When Mg2Al2S5 [P-3m1] is calculated with optB86b-vdW, the density is 2.43 g/cc and the energy relative to competing phases is 35 meV/atom.
When InZr$_{4}$N$_{3}$ [P6$_{3}$/mmc, No. 194] is calculated with r²SCAN, the density is 7.36 g/cc, the energy relative to competing phases is -3 meV/atom, the cohesive energy (E$_{coh}$) is 6.53 eV per atom and the total DOS at the Fermi energy is 0.25 per eV per atom.
We ran r²SCAN on GaSiAsSe [R3m, No. 160] and found that its density is 4.21 g/cc, its energy relative to competing phases is 35 meV/atom and its cohesive energy (E$_{coh}$) is 3.62 eV per atom.
When SrLa$_{2}$Bi$_{2}$O$_{2}$ [I4/mmm, No. 139] is calculated with r²SCAN, the density is 7.11 g/cc, the energy relative to competing phases is 33 meV/atom, the cohesive energy (E$_{coh}$) is 5.19 eV per atom and the total DOS at the Fermi energy is 0.20 per eV per atom.
We ran r²SCAN on TaRu3B [Pm-3m] and found that its density is 12.45 g/cc, its energy relative to competing phases is 92 meV/atom, its cohesive energy (E$_{coh}$) is 6.95 eV per atom and its total DOS at the Fermi energy is 0.25 per eV per atom.
When Y3Mg2In11Sn2N18 [P3] is calculated with r²SCAN, the density is 6.29 g/cc and the cohesive energy (E$_{coh}$) is 4.20 eV per atom.
We ran r²SCAN on Na$_{4}$Al$_{2}$TaNbO$_{10}$ [Pm, No. 6] and found that its density is 4.46 g/cc, its energy relative to competing phases is 23 meV/atom and its cohesive energy (E$_{coh}$) is 5.81 eV per atom.
We ran r2SCAN+rVV10 on AuAlTe$_{2}$ [I$\bar{4}$2d, No. 122] and found that its density is 6.73 g/cc, its energy relative to competing phases is 47 meV/atom and its cohesive energy (E$_{coh}$) is 3.44 eV per atom.
We ran r²SCAN on Mg$_{4}$Ta$_{3}$W$_{2}$Au$_{5}$ [P4/mmm, No. 123] and found that its density is 13.57 g/cc, its energy relative to competing phases is 42 meV/atom, its cohesive energy (E$_{coh}$) is 4.92 eV per atom and its total DOS at the Fermi energy is 0.44 per eV per atom.
We ran r²SCAN on Ba$_{2}$OsIr$_{3}$B$_{4}$ [P$\bar{4}$m2, No. 115] and found that its density is 10.05 g/cc, its energy relative to competing phases is 2 meV/atom, its cohesive energy (E$_{coh}$) is 6.35 eV per atom and its total DOS at the Fermi energy is 0.31 per eV per atom.
We ran r²SCAN on potassium metagallate [Pna2$_{1}$, No. 33] and found that its density is 3.82 g/cc, its energy relative to competing phases is 10 meV/atom and its cohesive energy (E$_{coh}$) is 4.38 eV per atom. When KGaO2 (Pbca) is measured, the density is 3.78 g/cm³.
When NaNi$_{2}$O$_{4}$ [Imma, No. 74] is calculated with r2SCAN+U, the density is 4.68 g/cc and the energy relative to competing phases is 88 meV/atom.
We ran r2SCAN+rVV10 on MgIn$_{2}$GeN$_{4}$ [I$\bar{4}$, No. 82] and found that its density is 5.92 g/cc, its energy relative to competing phases is 35 meV/atom and its cohesive energy (E$_{coh}$) is 4.23 eV per atom.
When AuInSiTe$_{4}$ [I$\bar{4}$, No. 82] is calculated with r²SCAN, the density is 6.30 g/cc, the energy relative to competing phases is 45 meV/atom and the cohesive energy (E$_{coh}$) is 3.00 eV per atom.
We ran r²SCAN on Sc$_{5}$MoTcC$_{7}$ [Amm2, No. 38] and found that its density is 4.78 g/cc, its energy relative to competing phases is 178 meV/atom, its cohesive energy (E$_{coh}$) is 6.50 eV per atom and its total DOS at the Fermi energy is 0.24 per eV per atom.
We ran r²SCAN on rock-salt zirconium monosulfide [Fm$\bar{3}$m, No. 225] and found that its density is 5.74 g/cc, its energy relative to competing phases is 298 meV/atom, its cohesive energy (E$_{coh}$) is 5.88 eV per atom and its total DOS at the Fermi energy is 0.66 per eV per atom.
We ran HSEsol on TmTh$_{2}$Pt$_{2}$AgPbSn$_{2}$ [P3m1, No. 156] and found that its density is 11.59 g/cc and its energy relative to competing phases is 31 meV/atom.
When NiZnAs [F$\bar{4}$3m, No. 216] is calculated with r²SCAN, the density is 7.47 g/cc, the energy relative to competing phases is 8 meV/atom, the cohesive energy (E$_{coh}$) is 3.25 eV per atom and the total DOS at the Fermi energy is 0.45 per eV per atom.
We ran r2SCAN+U on Ti$_{5}$O$_{9}$ [P1, No. 1] and found that its density is 4.24 g/cc. When Ti5O9 (triclinic, P-1) is measured, the density is 4.31 g/cm³ (X-ray density).
When KTe$_{2}$ [Pmma, No. 51] is calculated with r2SCAN+rVV10, the density is 4.30 g/cc, the energy relative to competing phases is 36 meV/atom, the cohesive energy (E$_{coh}$) is 2.64 eV per atom and the total DOS at the Fermi energy is 0.02 per eV per atom.
When CsPbSb [P6$_{3}$mc, No. 186] is calculated with r2SCAN+rVV10, the density is 6.02 g/cc, the energy relative to competing phases is 17 meV/atom and the cohesive energy (E$_{coh}$) is 2.67 eV per atom.
We ran PBEsol on K$_{4}$AgAu [I422, No. 97] and found that its density is 3.49 g/cc, its energy relative to competing phases is 88 meV/atom and its total DOS at the Fermi energy is 0.41 per eV per atom.
When nickel germanide [P6$_{3}$/mmc, No. 194] is calculated with r²SCAN, the density is 7.93 g/cc, the energy relative to competing phases is 28 meV/atom, the cohesive energy (E$_{coh}$) is 4.50 eV per atom and the total DOS at the Fermi energy is 0.44 per eV per atom.
We ran r²SCAN on α-Zr [P63/mmc] and found that its density is 6.45 g/cc, its energy relative to competing phases is 12 meV/atom, its cohesive energy (E$_{coh}$) is 5.68 eV per atom and its total DOS at the Fermi energy is 0.76 per eV per atom. When Zr (P63/mmc) is measured, the density is 6.44 g/cm³ (298 K) and the cohesive energy is 6.32 eV per atom (0 K).
We ran r²SCAN on BeGa4S7 [Imm2] and found that its density is 3.47 g/cc, its energy relative to competing phases is 30 meV/atom and its cohesive energy (E$_{coh}$) is 3.85 eV per atom.
When MgTlAlGeAs4 [I-4] is calculated with r2SCAN+rVV10, the density is 5.17 g/cc, the energy relative to competing phases is 43 meV/atom and the cohesive energy (E$_{coh}$) is 3.32 eV per atom.
We ran r²SCAN on Tl$_{6}$Ge$_{2}$O$_{7}$ [P$\bar{3}$, No. 147] and found that its density is 7.04 g/cc, its energy relative to competing phases is -27 meV/atom and its cohesive energy (E$_{coh}$) is 3.90 eV per atom.
When SrMnSn [P4/nmm, No. 129] is calculated with r²SCAN, the density is 5.15 g/cc, the energy relative to competing phases is -13 meV/atom and the cohesive energy (E$_{coh}$) is 3.30 eV per atom.
We ran r2SCAN+U on Cu5V2O10 [P21/c] and found that its density is 4.88 g/cc and its energy relative to competing phases is 9 meV/atom. Measurements on it find a density of 4.96 g/cm³ (stoiberite, calculated from X-ray cell).
We ran r²SCAN on silicon ditelluride [Ibam, No. 72] and found that its density is 4.17 g/cc, its energy relative to competing phases is 24 meV/atom and its cohesive energy (E$_{coh}$) is 3.15 eV per atom. When SiTe2 (phase not stated) is measured, the density is 4.39 g/cm³.
When CaYHf2N4 [Imma] is calculated with r²SCAN, the density is 8.77 g/cc, the energy relative to competing phases is -3 meV/atom and the total DOS at the Fermi energy is 0.14 per eV per atom.
We ran r2SCAN+rVV10 on CaHgSiS$_{4}$ [Ama2, No. 40] and found that its density is 4.23 g/cc and its cohesive energy (E$_{coh}$) is 3.97 eV per atom.